Relaxed structures from a DFT study of an O vacancy holding one H in amorphous Al-Sn-Zn oxide (Al:Sn:Zn = 1:2:4)

They can include metastable forms and reference structures, such as a clean host or a free molecule. Learned potentials proposed many of the starting structures, and made any amorphous part.

A periodic cell (Al10O95Sn20Zn40), relaxed in r2SCAN:
165
Lattice="12.6498 0 0 0 12.6498 0 0 0 12.6498" pbc="T T T"
O 7.399 6.039 0.048
O 12.087 0.589 0.061
O 10.137 8.078 0.131
O 5.401 11.061 0.104
Zn 5.535 3.138 0.279
O 4.379 6.944 0.291
O 1.825 6.001 0.445
O 5.478 1.244 0.51
O 12.433 3.631 0.702
Al 3.697 10.914 0.685
O 9.877 5.02 0.794
O 2.941 9.303 0.763
O 7.509 3.404 0.945
Sn 9.933 10.102 0.856
O 1.398 11.425 1.04
Sn 0.794 9.545 1.245
Sn 3.488 5.339 1.286
O 8.098 9.297 1.463
O 10.163 2.107 1.62
Zn 10.24 6.85 1.623
O 1.996 1.235 1.705
Zn 8.254 1.838 1.818
Zn 6.926 5.277 1.803
Zn 11.187 0.324 1.865
O 5.207 4.353 1.936
Zn 4.307 8.139 1.887
O 11.593 9.528 2.042
O 9.71 11.743 1.979
Zn 1.2 2.981 2.104
Sn 10.927 3.994 2.202
Zn 5.219 0.571 2.307
O 3.838 11.661 2.35
O 11.607 5.881 2.62
O 5.539 9.302 2.687
O 7.172 0.643 2.806
O 2.637 4.101 2.787
O 3.425 6.735 2.824
Sn 1.881 12.138 2.92
O 6.455 6.656 3.03
Sn 7.341 8.442 3.105
O 12.615 0.053 3.227
O 9.078 7.233 3.191
O 1.385 9.866 3.199
Zn 8.242 11.656 3.239
O 12.324 3.094 3.371
Zn 4.449 3.453 3.458
O 9.417 4.172 3.627
Zn 4.699 10.547 3.916
O 4.753 1.672 3.967
Zn 2.759 5.54 4.147
Zn 12.196 9.755 4.077
Zn 12.371 6.557 4.192
O 7.758 9.965 4.316
O 10.344 1.198 4.465
Sn 12.34 1.518 4.614
Zn 2.049 8.568 4.648
Sn 9.389 5.923 4.691
Zn 5.819 6.069 4.733
O 10.545 10.513 4.7
Zn 6.497 1.002 4.765
O 2.574 12.215 4.807
Zn 9.182 2.667 4.883
O 11.411 8.107 4.926
O 1.506 6.717 4.984
O 5.644 11.815 4.986
O 4.472 4.699 5.103
Zn 3.292 1.332 5.164
O 1.527 2.146 5.156
O 8.241 12.468 5.174
O 3.668 9.443 5.271
O 7.596 5.395 5.548
O 11.227 5.569 5.57
Sn 10.158 12.159 5.679
Al 10.062 9.115 5.753
O 7.454 2.386 5.888
O 6.164 7.595 5.895
O 0.846 9.725 5.885
O 9.07 7.572 5.98
O 12.202 12.561 5.961
Zn 2.478 10.821 6.133
Sn 7.12 11.005 6.088
O 12.069 2.452 6.547
O 9.575 3.753 6.512
Zn 4.778 8.682 6.628
O 8.977 10.399 6.739
Al 1.375 2.859 6.785
Al 4.274 4.265 6.836
Al 7.556 7.114 6.849
O 3.249 2.814 6.863
Zn 1.71 6.175 6.863
Zn 11.538 7.172 6.886
Sn 7.695 3.992 7.19
Sn 11.353 4.271 7.209
O 0.76 4.487 7.174
O 10.02 0.53 7.419
Zn 8.18 1.157 7.425
O 11.04 9.062 7.351
O 6.685 0.025 7.46
O 3.431 5.634 7.499
O 5.852 10.202 7.458
Sn 12.03 0.749 7.809
Sn 0.34 9.502 7.832
O 5.714 3.892 7.899
O 0.664 7.416 7.942
O 7.743 5.779 8.052
O 2.29 10.156 8.111
O 1.202 1.765 8.265
O 10.83 5.921 8.267
O 7.844 8.287 8.269
O 0.056 11.591 8.416
O 3.667 12.632 8.367
O 4.812 8.06 8.507
Zn 3.369 1.827 8.602
Zn 9.517 9.568 8.572
O 8.379 2.632 8.757
Sn 5.499 11.859 8.836
Zn 9.125 6.724 9.033
O 11.246 3.371 9.126
Zn 3.926 6.451 9.147
Zn 2.097 11.839 9.175
Zn 3.298 9.124 9.397
Sn 6.357 9.087 9.365
O 7.304 10.908 9.624
O 10.089 11.102 9.645
Al 5.495 4.058 9.742
Zn 1.024 6.413 9.691
O 11.456 0.964 9.791
Al 9.888 2.046 9.806
O 3.95 3.16 9.834
O 12.529 9.464 9.834
Zn 0.396 2.76 9.879
O 4.739 10.325 9.957
Zn 10.886 5.058 10.143
O 9.858 8.228 10.119
O 5.25 5.679 10.221
O 2.588 7.506 10.208
Zn 7.181 1.728 10.345
O 5.683 0.487 10.422
O 1.387 4.525 10.421
Sn 11.892 11.458 10.39
O 8.779 0.71 10.457
Al 8.665 11.606 10.522
O 9.121 5.646 10.708
O 1.117 11.971 10.819
O 6.674 3.466 10.964
O 12.111 6.352 10.953
Al 2.739 3.536 11.084
Sn 11.558 8.343 11.243
O 6.815 8.386 11.228
O 1.69 2.107 11.28
O 9.867 3.023 11.327
Zn 8.59 7.457 11.649
Zn 5.818 6.675 11.734
Al 5.072 0.016 12.008
Sn 8.473 4.363 12.096
O 11.432 10.356 12.067
O 8.611 10.848 12.092
Zn 2.535 7.598 12.166
O 3.347 12.309 12.212
Zn 0.366 5.154 12.298
O 0.596 8.315 12.401
Sn 1.468 0.491 12.471
Zn 11.2 2.263 12.503
O 3.732 3.923 12.452
Zn 6.933 9.952 12.623

A periodic cell (Al10HO94Sn20Zn40, charge +1), relaxed in r2SCAN:
165
Lattice="12.6498 0 0 0 12.6498 0 0 0 12.6498" pbc="T T T"
O 7.387 6.049 0.046
O 12.084 0.596 0.053
O 10.099 8.085 0.126
O 5.393 11.074 0.119
Zn 5.524 3.158 0.278
O 4.377 6.922 0.314
O 5.459 1.264 0.515
O 1.802 6.051 0.507
O 12.427 3.664 0.715
Al 3.696 10.921 0.698
O 9.864 5.033 0.808
O 2.952 9.306 0.765
Sn 9.884 10.119 0.83
O 7.487 3.431 0.959
O 1.389 11.432 1.095
Sn 0.809 9.535 1.234
Sn 3.463 5.345 1.302
O 8.061 9.306 1.461
O 10.163 2.121 1.624
Zn 10.206 6.865 1.626
O 1.997 1.288 1.677
Zn 8.252 1.875 1.834
Zn 6.92 5.296 1.803
Zn 4.418 8.127 1.828
Zn 11.173 0.333 1.862
O 5.181 4.392 1.963
O 11.561 9.511 1.961
O 9.706 11.743 1.985
Zn 1.174 3.017 2.097
Sn 10.916 4.009 2.218
Zn 5.235 0.579 2.308
O 3.826 11.686 2.359
O 11.542 5.907 2.684
O 5.512 9.321 2.743
O 7.167 0.68 2.823
O 2.638 4.113 2.785
O 3.379 6.841 2.905
Sn 1.897 12.262 2.898
O 6.417 6.693 3.002
Sn 7.334 8.468 3.13
O 12.617 0.079 3.219
O 9.067 7.26 3.214
O 1.313 9.626 3.218
Zn 8.232 11.689 3.239
O 12.324 3.112 3.387
Zn 4.461 3.412 3.45
O 9.4 4.166 3.633
Zn 12.064 9.648 3.86
Zn 4.658 10.582 3.945
O 4.707 1.639 3.987
Zn 2.465 8.221 4.045
Zn 2.787 5.443 4.206
Zn 12.411 6.55 4.224
O 7.757 10.003 4.314
O 10.34 1.195 4.465
Sn 12.329 1.526 4.625
Sn 9.408 5.921 4.688
Zn 5.843 6.068 4.724
O 10.581 10.506 4.714
Zn 6.483 1.016 4.787
O 2.523 12.118 4.805
Zn 9.176 2.662 4.895
O 1.546 6.673 4.972
O 11.519 8.149 5.003
O 5.623 11.828 5.004
O 4.498 4.683 5.099
Zn 3.288 1.239 5.232
O 1.538 2.1 5.165
O 3.569 9.346 5.219
O 8.235 12.481 5.18
O 7.606 5.423 5.545
O 11.236 5.588 5.584
Sn 10.153 12.157 5.684
Al 10.096 9.127 5.784
O 7.447 2.401 5.896
O 6.186 7.632 5.852
O 9.109 7.585 5.98
Zn 2.308 10.611 6.005
O 12.199 12.556 5.972
H 0.7 9.908 6.119
Sn 7.118 11.015 6.09
O 12.07 2.459 6.544
O 9.577 3.773 6.507
Zn 4.765 8.682 6.591
O 8.994 10.418 6.733
Al 1.379 2.856 6.786
Al 4.282 4.252 6.839
Al 7.571 7.132 6.824
O 3.253 2.802 6.867
Zn 1.717 6.192 6.857
Zn 11.546 7.173 6.917
Sn 7.699 4.006 7.198
Sn 11.358 4.277 7.214
O 0.767 4.492 7.174
O 10.017 0.546 7.417
Zn 8.174 1.166 7.439
O 11.046 9.076 7.388
O 5.83 10.204 7.434
O 6.681 0.029 7.461
O 3.435 5.626 7.484
Sn 12.022 0.76 7.816
O 5.718 3.895 7.906
O 0.678 7.451 7.937
Sn 0.312 9.524 7.921
O 7.739 5.801 8.042
O 2.272 10.136 8.073
O 7.842 8.307 8.247
O 1.193 1.772 8.271
O 10.84 5.926 8.282
O 0.05 11.606 8.447
O 3.66 12.642 8.384
O 4.801 8.06 8.473
Zn 3.364 1.834 8.622
Zn 9.491 9.589 8.585
O 8.377 2.651 8.76
Sn 5.489 11.864 8.833
Zn 9.123 6.729 9.028
O 11.245 3.376 9.13
Zn 3.922 6.453 9.127
Zn 2.087 11.841 9.157
Sn 6.344 9.085 9.339
Zn 3.297 9.125 9.372
O 7.297 10.906 9.6
O 10.08 11.118 9.65
Al 5.491 4.064 9.745
Zn 1.02 6.431 9.699
O 11.446 0.973 9.803
Al 9.879 2.06 9.811
O 3.946 3.169 9.846
Zn 0.394 2.78 9.879
O 12.524 9.484 9.881
O 4.732 10.321 9.944
O 9.844 8.236 10.114
Zn 10.88 5.062 10.156
O 5.23 5.684 10.222
O 2.593 7.512 10.209
O 5.68 0.483 10.429
Zn 7.168 1.737 10.355
O 1.384 4.547 10.448
Sn 11.869 11.5 10.423
O 8.768 0.724 10.453
Al 8.644 11.621 10.508
O 9.111 5.651 10.707
O 1.118 11.96 10.826
O 6.663 3.475 10.976
O 12.104 6.367 10.958
Al 2.735 3.545 11.091
O 6.789 8.387 11.212
O 1.683 2.117 11.277
O 9.863 3.036 11.335
Sn 11.531 8.352 11.257
Zn 8.567 7.46 11.635
Zn 5.811 6.67 11.723
Al 5.063 0.028 12.015
Sn 8.466 4.374 12.102
O 11.396 10.372 12.069
O 8.571 10.868 12.081
Zn 2.526 7.61 12.159
O 3.336 12.313 12.23
Zn 0.374 5.181 12.3
O 0.591 8.331 12.382
Sn 1.463 0.495 12.454
Zn 11.202 2.282 12.51
O 3.711 3.941 12.47
Zn 6.908 9.948 12.599

A periodic cell (Al10HO94Sn20Zn40, charge +1), relaxed in HSE06:
165
Lattice="12.6498 0 0 0 12.6498 0 0 0 12.6498" pbc="T T T"
O 7.391 6.045 0.032
O 12.099 0.616 0.076
O 10.11 8.097 0.132
O 5.374 11.076 0.117
Zn 5.521 3.156 0.258
O 4.387 6.92 0.315
O 5.443 1.261 0.501
O 1.818 6.068 0.514
O 12.413 3.686 0.723
Al 3.679 10.934 0.704
O 9.847 5.024 0.828
O 2.953 9.314 0.77
Sn 9.883 10.132 0.814
O 7.484 3.428 0.937
O 1.406 11.431 1.118
Sn 3.471 5.352 1.296
Sn 0.82 9.537 1.25
O 8.07 9.313 1.454
O 1.998 1.305 1.649
O 10.165 2.135 1.642
Zn 10.204 6.859 1.63
Zn 8.25 1.88 1.817
Zn 6.907 5.311 1.785
Zn 4.406 8.133 1.826
Zn 11.176 0.336 1.871
O 11.563 9.558 1.929
O 5.181 4.397 1.95
O 9.706 11.742 1.976
Zn 1.164 3.033 2.09
Sn 10.915 4.017 2.231
Zn 5.247 0.582 2.298
O 3.824 11.699 2.359
O 11.553 5.902 2.678
O 5.525 9.31 2.737
O 7.172 0.685 2.82
O 2.646 4.115 2.763
O 3.4 6.825 2.904
Sn 1.913 12.324 2.878
O 6.456 6.696 3.02
Sn 7.347 8.474 3.114
O 12.641 0.115 3.22
O 9.077 7.271 3.227
O 1.28 9.521 3.213
Zn 8.234 11.687 3.237
O 12.318 3.109 3.389
Zn 4.468 3.421 3.444
O 9.421 4.186 3.653
Zn 12.026 9.608 3.837
Zn 4.667 10.575 3.938
O 4.706 1.644 3.983
Zn 2.464 8.186 4.058
Zn 2.796 5.429 4.195
Zn 12.397 6.53 4.243
O 7.756 9.988 4.313
O 10.35 1.2 4.478
Sn 12.329 1.536 4.633
Sn 9.403 5.939 4.695
Zn 5.867 6.058 4.733
O 10.588 10.506 4.734
Zn 6.489 1.011 4.781
O 2.511 12.133 4.777
Zn 9.191 2.678 4.911
O 1.544 6.635 4.973
O 11.489 8.133 5.003
O 5.647 11.813 4.997
O 4.501 4.679 5.104
Zn 3.282 1.253 5.229
O 1.528 2.11 5.174
O 3.566 9.345 5.215
O 8.252 12.468 5.177
O 7.627 5.406 5.553
O 11.209 5.58 5.601
Sn 10.164 12.16 5.675
Al 10.086 9.129 5.794
O 7.454 2.4 5.904
O 6.182 7.6 5.883
O 9.103 7.58 5.995
Zn 2.294 10.609 5.975
O 12.199 12.571 5.971
H 0.682 9.891 6.121
Sn 7.132 11.014 6.088
O 9.58 3.747 6.546
O 12.062 2.456 6.556
Zn 4.784 8.691 6.585
O 8.986 10.406 6.73
Al 1.367 2.852 6.795
Al 4.278 4.251 6.842
Al 7.572 7.121 6.841
O 3.246 2.804 6.868
Zn 1.705 6.177 6.862
Zn 11.525 7.173 6.926
Sn 7.702 3.994 7.205
Sn 11.349 4.27 7.229
O 0.749 4.48 7.186
O 10.022 0.524 7.404
Zn 8.182 1.159 7.437
O 11.049 9.077 7.388
O 5.853 10.203 7.428
O 6.689 0.013 7.463
O 3.427 5.617 7.489
Sn 12.012 0.758 7.814
O 5.719 3.891 7.903
O 0.671 7.455 7.931
Sn 0.309 9.517 7.919
O 7.742 5.782 8.042
O 2.255 10.137 8.072
O 1.184 1.762 8.268
O 10.838 5.914 8.287
O 7.839 8.287 8.268
O 0.039 11.603 8.434
O 3.673 12.642 8.404
O 4.807 8.075 8.476
Zn 3.371 1.836 8.616
Zn 9.49 9.581 8.586
O 8.373 2.638 8.762
Sn 5.498 11.861 8.831
Zn 9.118 6.716 9.038
O 11.247 3.378 9.146
Zn 3.938 6.462 9.118
Zn 2.076 11.844 9.146
Sn 6.347 9.091 9.335
Zn 3.304 9.13 9.357
O 7.298 10.901 9.6
O 10.071 11.117 9.642
Al 5.489 4.064 9.742
Zn 1.021 6.454 9.715
O 11.432 0.961 9.786
Al 9.876 2.058 9.82
O 3.945 3.171 9.848
Zn 0.409 2.791 9.865
O 12.512 9.483 9.871
O 4.745 10.323 9.925
O 9.855 8.228 10.124
Zn 10.89 5.078 10.159
O 5.236 5.681 10.214
O 2.603 7.518 10.208
O 5.683 0.468 10.429
Zn 7.165 1.733 10.363
Sn 11.861 11.487 10.393
O 8.766 0.72 10.457
O 1.384 4.548 10.46
Al 8.643 11.621 10.505
O 9.12 5.644 10.72
O 1.091 11.97 10.819
O 6.658 3.474 10.969
O 12.11 6.389 10.97
Al 2.734 3.545 11.093
O 6.789 8.393 11.199
O 1.688 2.115 11.276
O 9.849 3.026 11.345
Sn 11.53 8.368 11.265
Zn 8.576 7.465 11.637
Zn 5.815 6.675 11.712
Al 5.046 0.022 12.008
O 11.367 10.383 12.035
Sn 8.472 4.375 12.106
O 8.566 10.878 12.079
Zn 2.529 7.623 12.161
O 3.318 12.312 12.224
Zn 0.39 5.197 12.313
Sn 1.452 0.495 12.441
O 0.588 8.367 12.383
Zn 11.195 2.294 12.533
O 3.705 3.952 12.467
Zn 6.902 9.96 12.589

A periodic cell (Al10O95Sn20Zn40), relaxed in HSE06:
165
Lattice="12.6498 0 0 0 12.6498 0 0 0 12.6498" pbc="T T T"
O 7.402 6.032 0.033
O 12.096 0.607 0.078
O 10.144 8.084 0.135
O 5.386 11.059 0.106
Zn 5.531 3.132 0.26
O 4.389 6.939 0.284
O 5.455 1.238 0.501
O 1.838 6.016 0.451
O 12.422 3.648 0.713
Al 3.687 10.918 0.691
O 9.863 5.01 0.815
O 2.937 9.308 0.77
Sn 9.932 10.107 0.841
O 7.506 3.398 0.919
O 1.392 11.423 1.043
Sn 0.798 9.55 1.248
Sn 3.495 5.34 1.274
O 8.105 9.296 1.457
O 10.163 2.118 1.638
Zn 10.239 6.845 1.631
O 1.983 1.223 1.699
Zn 8.25 1.844 1.802
Zn 6.908 5.295 1.782
Zn 11.188 0.324 1.87
O 5.207 4.353 1.918
Zn 4.312 8.135 1.878
O 11.595 9.546 2.013
O 9.715 11.731 1.972
Zn 1.197 2.978 2.105
Sn 10.929 3.998 2.215
Zn 5.219 0.574 2.303
O 3.826 11.66 2.352
O 11.61 5.874 2.624
O 5.549 9.288 2.69
O 7.174 0.646 2.802
O 2.642 4.104 2.767
O 3.455 6.716 2.809
Sn 1.874 12.143 2.909
O 6.492 6.662 3.044
Sn 7.354 8.449 3.095
O 12.623 0.065 3.236
O 9.086 7.242 3.206
O 1.366 9.853 3.194
Zn 8.243 11.657 3.237
O 12.318 3.08 3.371
Zn 4.453 3.467 3.452
O 9.439 4.188 3.646
Zn 4.704 10.538 3.916
O 4.752 1.682 3.963
Zn 12.165 9.748 4.048
Zn 2.764 5.544 4.128
Zn 12.356 6.548 4.21
O 7.756 9.955 4.315
O 10.352 1.203 4.481
Sn 12.34 1.518 4.622
Sn 9.387 5.937 4.696
Zn 5.843 6.062 4.739
Zn 2.031 8.574 4.665
O 10.542 10.521 4.717
Zn 6.5 1.001 4.76
O 2.559 12.221 4.787
Zn 9.198 2.683 4.9
O 11.4 8.112 4.924
O 1.507 6.709 4.976
O 5.667 11.804 4.981
Zn 3.279 1.336 5.144
O 4.476 4.702 5.104
O 1.514 2.148 5.165
O 8.254 12.46 5.175
O 3.662 9.444 5.277
O 7.619 5.382 5.553
O 11.203 5.573 5.59
Sn 10.165 12.166 5.676
Al 10.059 9.12 5.76
O 7.461 2.389 5.896
O 6.17 7.572 5.917
O 0.842 9.721 5.899
O 9.075 7.569 5.992
O 12.197 12.574 5.965
Zn 2.463 10.821 6.118
Sn 7.134 11.007 6.086
O 9.578 3.737 6.545
O 12.06 2.45 6.558
Zn 4.803 8.691 6.62
O 8.971 10.389 6.735
Al 1.363 2.856 6.79
Al 4.268 4.269 6.834
O 3.239 2.822 6.861
Zn 1.696 6.167 6.859
Al 7.564 7.108 6.86
Zn 11.517 7.173 6.901
Sn 7.698 3.984 7.195
Sn 11.347 4.265 7.222
O 0.743 4.48 7.173
O 10.023 0.512 7.411
Zn 8.186 1.153 7.425
O 11.044 9.065 7.352
O 6.692 0.012 7.464
O 3.422 5.632 7.495
O 5.876 10.203 7.453
Sn 12.021 0.749 7.809
Sn 0.338 9.497 7.833
O 5.713 3.891 7.892
O 0.66 7.42 7.939
O 7.746 5.764 8.049
O 2.273 10.161 8.122
O 1.193 1.757 8.26
O 10.829 5.909 8.273
O 7.845 8.272 8.285
O 0.043 11.59 8.41
O 3.683 12.632 8.392
O 4.823 8.076 8.508
Zn 3.379 1.831 8.586
Zn 9.518 9.565 8.573
O 8.377 2.624 8.757
Sn 5.511 11.856 8.837
Zn 9.121 6.711 9.041
O 11.249 3.374 9.138
Zn 3.943 6.46 9.132
Zn 2.091 11.844 9.176
Zn 3.309 9.129 9.384
Sn 6.365 9.092 9.358
O 7.311 10.902 9.623
O 10.084 11.101 9.645
Al 5.491 4.056 9.737
Zn 1.029 6.432 9.706
O 11.444 0.958 9.776
Al 9.885 2.046 9.811
O 3.949 3.159 9.833
O 12.517 9.462 9.827
Zn 0.409 2.763 9.87
O 4.757 10.325 9.941
Zn 10.896 5.07 10.147
O 9.869 8.219 10.127
O 5.253 5.674 10.209
O 2.601 7.509 10.206
O 5.69 0.467 10.428
Zn 7.18 1.723 10.357
O 1.387 4.52 10.432
Sn 11.887 11.444 10.367
O 8.78 0.708 10.461
Al 8.665 11.607 10.521
O 9.129 5.638 10.72
O 1.092 11.983 10.816
O 6.667 3.464 10.955
O 12.118 6.369 10.962
Al 2.738 3.53 11.084
O 6.817 8.389 11.212
Sn 11.556 8.352 11.249
O 1.694 2.101 11.286
O 9.854 3.015 11.334
Zn 8.598 7.459 11.649
Zn 5.822 6.676 11.716
Al 5.056 0.007 12.004
O 11.408 10.36 12.042
Sn 8.481 4.364 12.101
O 8.608 10.857 12.093
Zn 2.541 7.605 12.165
O 3.33 12.3 12.21
Zn 0.382 5.163 12.311
O 3.725 3.929 12.446
O 0.591 8.341 12.401
Sn 1.458 0.488 12.469
Zn 11.192 2.274 12.524
Zn 6.93 9.959 12.612

A periodic cell (Al10O95Sn20Zn40), relaxed in r2SCAN:
165
Lattice="12.6498 0 0 0 12.6498 0 0 0 12.6498" pbc="T T T"
O 12.091 0.61 0.079
O 7.392 6.056 0.065
O 10.128 8.091 0.147
O 5.407 11.089 0.104
Zn 5.524 3.17 0.286
O 4.381 6.928 0.328
O 5.458 1.276 0.512
O 1.804 6.056 0.502
O 12.433 3.661 0.716
O 2.959 9.311 0.739
Al 3.701 10.921 0.675
O 9.872 5.034 0.815
Sn 9.928 10.121 0.878
O 7.489 3.433 0.976
O 1.397 11.432 1.068
Sn 3.461 5.365 1.309
Sn 0.754 9.556 1.268
O 8.093 9.31 1.477
O 10.164 2.129 1.635
Zn 10.238 6.872 1.642
O 2.012 1.274 1.68
Zn 8.257 1.865 1.838
Zn 6.922 5.311 1.823
Zn 4.363 8.16 1.839
Zn 11.183 0.337 1.885
O 5.182 4.407 1.964
O 9.693 11.776 1.984
Zn 1.188 3 2.093
O 11.564 9.554 2.065
Sn 10.924 4.013 2.225
Zn 5.229 0.582 2.304
O 3.847 11.681 2.336
O 11.585 5.9 2.658
O 5.542 9.336 2.68
O 7.166 0.668 2.816
O 2.639 4.122 2.785
O 3.343 6.87 2.912
Sn 1.907 12.216 2.896
O 6.396 6.692 3.032
Sn 7.334 8.457 3.117
O 12.637 0.088 3.224
O 9.037 7.217 3.189
O 1.403 9.715 3.188
Zn 8.235 11.674 3.25
O 12.336 3.111 3.382
Zn 4.463 3.434 3.451
O 9.419 4.178 3.65
Zn 4.704 10.583 3.915
O 4.733 1.664 3.979
Zn 2.439 8.276 4.139
Zn 2.775 5.466 4.199
Zn 12.395 6.547 4.227
Zn 12.283 9.684 4.206
O 7.746 9.98 4.324
O 10.351 1.203 4.462
Sn 12.345 1.534 4.627
Sn 9.403 5.942 4.706
O 10.572 10.491 4.718
Zn 6.496 1.015 4.777
Zn 5.841 6.057 4.751
O 2.585 12.18 4.779
Zn 9.19 2.67 4.902
O 1.529 6.677 4.98
O 11.36 8.057 4.952
O 5.644 11.834 4.998
O 4.478 4.686 5.11
Zn 3.294 1.293 5.209
O 1.54 2.142 5.173
O 3.673 9.37 5.191
O 8.249 12.471 5.178
O 7.603 5.381 5.55
O 11.227 5.547 5.59
Sn 10.173 12.15 5.668
Al 10.047 9.111 5.774
O 7.453 2.386 5.899
O 6.143 7.58 5.919
O 0.726 9.754 5.918
O 9.036 7.577 5.987
Zn 2.39 10.662 5.98
O 12.21 12.58 5.963
Sn 7.117 11.017 6.102
O 9.578 3.729 6.547
O 12.073 2.463 6.559
Zn 4.758 8.691 6.625
O 8.963 10.396 6.747
Al 1.377 2.866 6.802
O 3.253 2.811 6.884
Al 4.274 4.263 6.853
Zn 1.708 6.203 6.867
Al 7.54 7.121 6.872
Zn 11.537 7.168 6.901
Sn 7.697 3.991 7.201
Sn 11.355 4.274 7.233
O 0.765 4.496 7.198
O 10.022 0.52 7.41
Zn 8.19 1.154 7.435
O 11.004 9.039 7.381
O 6.688 0.027 7.473
O 3.429 5.635 7.502
O 5.833 10.208 7.456
Sn 12.024 0.756 7.816
Sn 0.311 9.507 7.845
O 5.714 3.895 7.914
O 0.652 7.415 7.963
O 7.737 5.778 8.064
O 2.271 10.134 8.096
O 1.195 1.776 8.282
O 10.816 5.924 8.283
O 7.823 8.289 8.29
O 0.04 11.602 8.432
O 3.661 12.648 8.393
O 4.794 8.069 8.508
Zn 3.359 1.835 8.636
Zn 9.495 9.574 8.587
O 8.373 2.629 8.776
Sn 5.486 11.866 8.843
Zn 9.114 6.73 9.049
Zn 3.916 6.459 9.15
Zn 2.079 11.822 9.142
O 11.245 3.382 9.154
Zn 3.275 9.13 9.392
Sn 6.335 9.094 9.377
O 7.289 10.912 9.636
Zn 1.015 6.429 9.701
O 10.074 11.108 9.654
O 11.44 0.971 9.8
Al 9.88 2.051 9.831
Al 5.493 4.069 9.755
O 12.509 9.472 9.847
Zn 0.392 2.775 9.891
O 3.945 3.178 9.856
O 4.721 10.33 9.96
O 9.835 8.235 10.141
Zn 10.879 5.074 10.161
O 5.238 5.69 10.234
O 2.588 7.508 10.231
O 5.678 0.502 10.425
Zn 7.175 1.74 10.352
Sn 11.879 11.467 10.396
O 8.771 0.716 10.48
O 1.382 4.548 10.455
Al 8.652 11.612 10.534
O 9.111 5.652 10.726
O 1.111 11.973 10.816
O 6.664 3.478 10.986
O 12.103 6.37 10.971
Al 2.732 3.551 11.101
O 6.791 8.394 11.244
O 1.687 2.119 11.284
Sn 11.54 8.358 11.257
O 9.855 3.029 11.352
Zn 5.814 6.677 11.742
Zn 8.578 7.474 11.666
Al 5.065 0.041 12.01
Sn 8.469 4.377 12.12
O 11.422 10.376 12.08
O 8.607 10.854 12.104
Zn 2.515 7.638 12.179
O 3.341 12.319 12.213
Zn 0.37 5.185 12.312
O 0.58 8.34 12.411
Sn 1.463 0.492 12.457
Zn 11.201 2.283 12.521
O 3.708 3.949 12.479
Zn 6.931 9.969 12.633
